The neutral Br(I) defect in a sheet of ordered LaCI0.5Br0.5 (24-atom supercell, referenced to the pure elements) was studied in PBEsol, where its energy of formation equals -0.5 eV.
Within r2SCAN, a neutral Si interstitial in FeB-type HfSi (space group Pnma) (32-atom cell, Hf-rich) is found to have an energy of formation of 6.5 eV.
Within PBE+D3(BJ), the neutral V(Te) defect in trigonal WTaSe3Te (space group P3m1, no. 156) (24-atom supercell, referenced to the pure elements) is found to have an energy of formation of 1.9 eV.
Within PBEsol, a neutral Ti vacancy (site 1 of 2) in BaSrTi2O6 (space group Cm) (30-atom cell, from the pure elements) is found to have an energy of formation of 14.9 eV.
Within MACE-MPA-0 (machine-learned potential), the neutral Li(i) defect in cubic ordered Mg0.5Zn0.5Al2O4 (space group F-43m, no. 216) (28-atom supercell, referenced to the pure elements) is found to have an energy of formation of 1.8 eV.
Within MACE-MPA-0 (machine-learned potential), the neutral V(Cu) defect in 3R-LaCuO2 (32-atom supercell, referenced to the pure elements) is found to have an energy of formation of 0.7 eV.
The neutral N(i) defect in tetragonal Ta2Si (space group I4/mcm, no. 140) (24-atom cell, Ta-rich growth conditions) was studied in PET-MAD-S 1.6 (machine-learned potential), where its energy of formation equals -0.6 eV.
Within SevenNet-l3i5 (machine-learned potential), the neutral Zn(Cd) defect in rhombohedral ordered Cd0.5Zn0.5SnO3 (space group R3, no. 146) (40-atom supercell, referenced to the pure elements) is found to have an energy of formation of -0.3 eV.